* bare Mo(110) surface, surface Mo atom (bonded to 10 Mo, and to 2 C of the adsorbate; 0.2 Å above the adsorbate-free surface's top heavy atom) beside intact adsorbed HfCp(NMe2)3, θ = 0.89 nm⁻²: r2SCAN ΔSCF on r2SCAN+rVV10 geometries (remark: its lab check passed, but had no case like this; partly dissociated, with a bond stretched by over 18%) E$_{B}$(Mo 3d5/2) (E$_{F}$ = 0, calibrated to one experimental line) 227.99 eV, ΔBE(Mo 3d5/2) vs. the substrate peak 0.10 eV, initial-state contribution to the substrate-referenced molybdenum 3d5/2 binding-energy shift 0.25 eV, screening component of the substrate-referenced molybdenum 3d5/2 binding-energy shift -0.15 eV
* bare (110) face of In$_{0.5}$Ga$_{0.5}$As, Mo atom (bonded to 2 O and 2 Cl, and to As of the surface) of intact adsorbed MoO2Cl2, θ = 0.69 nm⁻²: r2SCAN ΔSCF on r2SCAN+rVV10 geometries (remark: its lab check passed, but had no case like this; the alloy is an ordered stand-in; its calibration, in a metal, may not carry over; less sure, as electrons probably drifted into a level that the hole pulls down; functionals disagree widely; less sure for a transition metal in a compound) E$_{B}$(Mo 3d5/2) (adsorbate-free surface E$_{vac}$ = 0, calibrated to one experimental line) 235.98 eV